Calculated properties

* Cd$_{4}$LaY (F$\bar{4}$3m), in the Mg$_{4}$LaY lattice: HSE06 (remark: without LO-TO splitting) highest-frequency Γ mode without LO–TO splitting 148 1/cm
* ZnIr2Ga (Fm-3m): r2SCAN (remark: without LO-TO splitting) highest-frequency Γ mode without LO–TO splitting 221 1/cm
* CsK$_{2}$Bi (Fm$\bar{3}$m): PET-OMAD-S (machine-learned potential) (remark: without LO-TO splitting) highest-frequency Γ mode without LO–TO splitting 104 1/cm
* Pb$_{4}$AsI$_{5}$ (C2/m): r2SCAN (remark: without LO-TO splitting) highest-frequency Γ mode without LO–TO splitting 146 1/cm
* TaVAu$_{6}$ (Cmmm): SevenNet-0 (machine-learned potential) (remark: without LO-TO splitting) highest-frequency Γ mode without LO–TO splitting 148 1/cm
* AlTaO4 (P2/c): r2SCAN (remark: without LO-TO splitting) highest-frequency Γ mode without LO–TO splitting 863 1/cm
* NiAl3 (C2/m), +1% uniaxial strain along [100]: PBEsol (remark: without LO-TO splitting) highest-frequency Γ mode without LO–TO splitting 396 1/cm
* FeAu2Sb (I4/mmm): r2SCAN (remark: not the ground state; without LO-TO splitting) highest-frequency Γ mode without LO–TO splitting 124 1/cm
* Pb$_{2}$SrS$_{3}$ (Immm), in the Ba$_{2}$SrS$_{3}$ lattice: r2SCAN (remark: without LO-TO splitting) highest-frequency Γ mode without LO–TO splitting 176 1/cm
* SrPdTe (F$\bar{4}$3m): r2SCAN (remark: without LO-TO splitting) highest-frequency Γ mode without LO–TO splitting 143 1/cm
* BiMoN$_{3}$ (Cmcm): PBEsol (remark: without LO-TO splitting) highest-frequency Γ mode without LO–TO splitting 865 1/cm
* Cd4Zn2Se3STe2 (C2): HSE06 (remark: without LO-TO splitting) highest-frequency Γ mode without LO–TO splitting 260 1/cm